DFT results

a-HfO<sub>2</sub> with 6.7 F/nm², ligand transfer F* + SiHCl(CH3)2 → Cl* + SiHF(CH3)2, which hands Cl to a top Hf atom (originally bonded to 5 F and 1 O), 1.19 nm² cell by transition-state theory on r²SCAN+rVV10 (remark: this method missed its lab check on barriers; a higher saddle may lie on the way; one patch of a glass that a learned potential made; the barrier may be largely the molecule's release from another site; the surface is metastable, as it has a lower form) -> log10 of the rate per empty site in s⁻¹ for gas-phase reactant at 1 Torr crossing the barrier at 150 °C -0.8, log10 of the rate per empty site in s⁻¹ for gas-phase reactant at 1 Torr crossing the barrier at 250 °C -0.6, log10 of the rate per empty site in s⁻¹ for gas-phase reactant at 1 Torr crossing the barrier at 350 °C -0.4, lg(k/s⁻¹) at 150 °C, reactant already adsorbed -0.2, lg(k/s⁻¹) at 250 °C, reactant already adsorbed 2.1, lg(k/s⁻¹) at 350 °C, reactant already adsorbed 3.7
the reaction AlCl3* → AlCl2* + Cl* on Al/Rh-terminated RhAl(110) by rev-vdW-DF2 (remark: this method missed its lab check; it probably has a faster way to split; the top lies below the separated reactants or products) -> activation energy (E<sub>a</sub>) relative to the adsorbed reactant state -0.01 eV, saddle-point energy with respect to the gaseous reactant -1.95 eV
second intermediate in the aqueous cleavage of the Si-N bond of Si(CH3)(NH2)2-NHSiH3 (a cluster model of SiCN) by water, 3 further explicit waters, in pure water, associative path; at this point: adduct by ωB97M-V/SMD//B3LYP-D4 -> Si–N(leaving group) Wiberg bond index 0.38, IAO net charge q(Si) of the central atom 1.67 e, partial charge on the leaving nitrogen from intrinsic atomic orbital analysis -0.94 e, Wiberg bond order (WBO) of the new silicon–oxygen bond 0.73
gas-phase reaction La(iPr-fmd)3 + H2O → La(OH)(iPr-fmd)2 + HiPr-fmd, iPr-fmd: N,N'-diisopropylformamidinato by ωB97M-V//PBE0-D3(BJ) (remark: not checked against measurements) -> ΔrH(298 K) 29.9 kJ/mol, reaction free energy at 298 K and 1 bar 9 kJ/mol, reaction free energy at 500 K and 1 bar -9 kJ/mol, reaction free energy at 700 K and 1 bar -27 kJ/mol
an O vacancy near the interface of amorphous HfO2 on amorphous In3GaZn2O8, 1.7 Å into the amorphous In3GaZn2O8 from interface 1, at a site bonded to 1 Ga + 2 In + 1 Zn, Fermi level at the VBM of amorphous In3GaZn2O8, against O2 molecules by HISS (remark: one site in one model; a nearby site is lower; a lower state of another sort isn't counted; a lower structure may be missing; not checked against measurements) -> formation energy of the defect with charge q = +2 -0.32 eV
Si<sub>40</sub>C<sub>44</sub>H<sub>60</sub> model of a-SiC:H at 42 at% H, reaction Si-H + NH3 → Si-NH2 + H2 of one molecule with one Si-H bond, at one 1.49 Å bond picked as typical, with the attacked Si bonded to 1 H, 2 C and 1 Si, and the leaving H to 1 Si, with the molecule beside it, before it reacts by r²SCAN+rVV10 (remark: the glass is a bond-switching model) -> distance between the attacked Si and the leaving H 1.49 Å, Si–N_mol distance at the attacked Si 3.57 Å, internuclear distance r from the transferred H to the N of the attacking molecule 1.02 Å, separation between the leaving and transferred hydrogen atoms 2.53 Å
P63mc ZnO containing 2.6×10²¹ cm⁻³ of Be_Zn substitutional defects (6.25% of Zn sites), periodic array of neutral dopants, at the undoped r2SCAN lattice, no spin-orbit coupling by DFT (r2SCAN) (remark: the same calculation in HSE06 missed its lab check) -> theoretical doping-induced band gap change between the host-like band edges 0.116 eV
the gas-phase dissociative ionization e⁻ + SeH(iPr) → SeH + iPr⁺ + 2 e⁻ by CCSD(T)//ωB97X-D3(BJ) (remark: not checked against measurements) -> thermochemical onset at 0 K 10.00 eV
amorphous In-Ga-Zn-O (In:Ga:Zn = 3:1:2), nearest metal to an H on metal at interstitial H (charge -1) by HSE06 on r²SCAN geometries (remark: such values missed their lab check; a learned potential made the glass; some sites aren't minima in HSE06; some sites include a lasting rearrangement of the glass; most sites probably have a lower form) -> mean absolute ⁷¹Ga quadrupolar coupling constant C_Q over 4 sites where that atom is Ga 19.5 MHz, min abs(C_Q) of ⁷¹Ga for 4 sites with Ga as that atom 8.0 MHz, ⁷¹Ga QCC magnitude (C_Q), max. of 4 sites where the metal is Ga 28.7 MHz, 1σ spread of the ⁷¹Ga NQCC (C_Q, absolute value) across 4 Ga-occupied sites 8.6 MHz
wurtzite Al<sub>0.75</sub>Sc<sub>0.25</sub>N with oxygen substituted on 6.25% of anion sites and a compensating cation-vacancy concentration of 2.08% of cation sites, (0001) film at +2% biaxial strain, one quasi-random Al35Sc12N45O3 cell by DFT-LDA (remark: the same calculation in r2SCAN+rVV10 missed its lab check) -> k_t² 28.2 %
aqueous cleavage of the Si-C bond of Si(OH)3-C2H5 (a cluster model of a low-k film, as made or after a plasma) by OH⁻, 3 further explicit waters, etchant at 1 mol/L, associative path by ωB97M-V/C-PCM//B3LYP-D4 (remark: this method missed its lab check) -> ΔG(separated reactants → reactant complex) at 25 °C -5.7 kJ/mol, activation free energy from the separated reactants to the first transition state (Si–O bond formation) at 25 °C 48.9 kJ/mol, G(adduct intermediate) − G(separated reactants) at 25 °C 35.3 kJ/mol, ΔG‡(TS2) with respect to the separated reactants for Si–C scission with H transfer at 25 °C 129.6 kJ/mol, free energy of the product complex with respect to the isolated reactants at 25 °C -100.7 kJ/mol
β-phase Si<sub>3</sub>N<sub>4</sub>(0001) with surface group densities of 6.0 nm⁻² (NH<sub>2</sub>) and 6.0 nm⁻² (NH), reaction N-H* + MgCp2 → N-Mg(C5H5)* + CpH (first ligand exchange), 1.50 nm² cell by r²SCAN+rVV10 (remark: this method missed its lab check on barriers; a higher saddle may lie on the way; includes a rearrangement after desorption) -> effective energy barrier including the desorption step (largest climb from any state to any later state) 1.36 eV